r2SCAN gives Ir5CoAl4 [P4/mmm] a net moment of 0.28 μB/atom. r2SCAN gives Co2PdNi (11-20) [P-6m2] (7.7 Å thick film) a net moment of 1.24 μB/atom. HSE06 gives Fe8Sn (001) [I4/mmm] (3.6 Å thick film) a net moment of 2.69 μB/atom. PBEsol predicts that the (010) surface of U2SbAsSe2 [P21/m] (4.0 Å film) has a net moment of 0.83 μB/atom. HSE06 predicts that Fe5Si (11-20) [P-3m1] (5.9 Å thick film) has a net moment of 2.32 μB/atom. r2SCAN+rVV10 gives CoCu2Al3 [P3m1] a net moment of 0.15 μB/atom. r2SCAN+rVV10 gives SrMnF6 (11-20) [R-3m] (3.6 Å thick film) a net moment of 0.38 μB/atom. LDA predicts that Co2Si3 (0001) [P-3m1] (18.5 Å thick film) has a net moment of 0.05 μB/atom. r2SCAN gives FeRh2In (110) [Fm-3m] (8.7 Å thick film) a net moment of 1.11 μB/atom. r2SCAN gives a two-dimensional (2D) nanosheet of FeNb2S6 [C2/m] (layer count 1) a net moment of 0.28 μB/atom. GAM gives Li3CeBi2 [C2/m] a net moment of 0.18 μB/atom. PBEsol predicts that the (110) surface of CrRu5Al4 [P4/mmm] (6.3 Å film) has a net moment of 0.00 μB/atom.